La4Au3Ag (space group Pmm2) / HSE06 / theoretical VBM–CBM gap 0.00 eV
Al₇PSb₆ (space group I4̄m2, No. 119) / HSE06 / theoretical VBM–CBM gap 1.45 eV